DFT results

* TaBaO$_3$ in Pm$\bar{3}$m, no. 221, +1.5% biaxial strain in the (111) plane: DFT (PBE) lowest zone-center optical phonon frequency (negative if imaginary) 102.9 cm-1
* ordered Sc$_{0.5}$Al$_{0.5}$N in R$\bar{3}$m, no. 166: DFT (PBE) lowest zone-center optical phonon frequency (negative if imaginary) 159.4 cm-1, average ε$_∞$ 8.315
* ordered Ge$_{0.7}$Si$_{0.3}$ in R3m, no. 160: Tersoff (force field) lowest zone-center optical phonon frequency (negative if imaginary) 63.89 cm-1
* cubic tungsten trioxide, +1.5% uniaxial strain along [111]: DFT (PBE) lowest zone-center optical phonon frequency (negative if imaginary) -302.9 cm-1
* ScBiFe2O6 in R3: PET-OMat-S (machine-learned potential) lowest zone-center optical phonon frequency (negative if imaginary) 122.1 cm-1
* ordered Sn$_{0.25}$Si$_{0.75}$ in Fmm2, no. 42, +3% uniaxial strain along [001], other dimensions held: PET-MAD-S 1.6 (machine-learned potential) lowest zone-center optical phonon frequency (negative if imaginary) 115.8 cm-1
* wurtzite InAs in P63mc, -2% uniaxial strain along [1-100]: PET-OMAD-S (machine-learned potential) lowest zone-center optical phonon frequency (negative if imaginary) 38.03 cm-1
* ordered Ba$_{0.5}$Ca$_{0.5}$TiO$_3$ in P4/mmm, no. 123, +1% biaxial strain in the (001) plane: DFT (PBEsol) lowest zone-center optical phonon frequency (negative if imaginary) -181.9 cm-1
* ordered Mo$_{0.5}$W$_{0.5}$S$_2$ in P$\bar{6}$m2, no. 187, +2% biaxial strain in the (0001) plane, other dimensions held: PET-MAD-S 1.6+D3(BJ) (machine-learned potential) lowest zone-center optical phonon frequency (negative if imaginary) 25.55 cm-1
* cubic silver oxide in Pn$\bar{3}$m, no. 224: SevenNet-0 (machine-learned potential) lowest zone-center optical phonon frequency (negative if imaginary) 37.81 cm-1
* tellurium trioxide in R$\bar{3}$c, no. 167, +1.12% shear strain between [0001] and [11-20]: MACE-MPA-0+D3(BJ) (machine-learned potential) lowest zone-center optical phonon frequency (negative if imaginary) 213.1 cm-1
* aluminum monoxycarbide in R3m, no. 160: DFT (PBE) lowest zone-center optical phonon frequency (negative if imaginary) 186.5 cm-1
* PbSiCSn in R3m: rVV10 lowest zone-center optical phonon frequency (negative if imaginary) 29.74 cm-1
* ordered Sn$_{0.5}$Ge$_{0.25}$Si$_{0.25}$ in P3m1, no. 156, at 3 GPa: PET-OMat-S (machine-learned potential) lowest zone-center optical phonon frequency (negative if imaginary) 36.80 cm-1
* CrHfCN in P3m1, no. 156: MACE-MPA-0 (machine-learned potential) lowest zone-center optical phonon frequency (negative if imaginary) 121.6 cm-1
* calcium orthostannate in Pbam, no. 55, -1.5% uniaxial strain along [001]: rigid-ion Morse (force field) lowest zone-center optical phonon frequency (negative if imaginary) 94.37 cm-1
* barium titanate in Pm$\bar{3}$m, no. 221, on the lattice of SrTiO3: SevenNet-l3i5 (machine-learned potential) lowest zone-center optical phonon frequency (negative if imaginary) -42.86 cm-1
* Y$_3$Na$_3$Se$_5$S in Cm, no. 8, at 1 GPa: DFT (PBEsol) lowest zone-center optical phonon frequency (negative if imaginary) 80.80 cm-1, average ε$_∞$ 6.168, isotropically averaged refractive index n(λ → ∞) 2.484
* InGaPAs in P3m1, +2.4% biaxial strain in the (0001) plane: DFT (PBEsol) (remark: doubtful) lowest zone-center optical phonon frequency (negative if imaginary) 50.79 cm-1
* ordered InAs$_{0.5}$Sb$_{0.5}$ in P3m1, no. 156, at 3 GPa: DFT (PBEsol) lowest zone-center optical phonon frequency (negative if imaginary) 24.53 cm-1
* ScGaAl2N4 in P-42m: DFT (PBE) lowest zone-center optical phonon frequency (negative if imaginary) 205.3 cm-1
* ordered Si$_{0.5}$Sn$_{0.5}$ in R$\bar{3}$m, no. 166, +2% biaxial strain in the (11-20) plane: DFT (PBE) lowest zone-center optical phonon frequency (negative if imaginary) 54.89 cm-1
* InBAl$_4$N$_6$ in Cm, no. 8: MACE-MPA-0 (machine-learned potential) lowest zone-center optical phonon frequency (negative if imaginary) -351.9 cm-1
* SnTiCa$_2$O$_6$ in I4/m, no. 87, on the lattice of Sr2TiSnO6: DFT (PBEsol) lowest zone-center optical phonon frequency (negative if imaginary) -142.6 cm-1, average ε$_∞$ 5.101, isotropically averaged refractive index n(λ → ∞) 2.259, refractive index difference n$_e$ − n$_o$ 0.029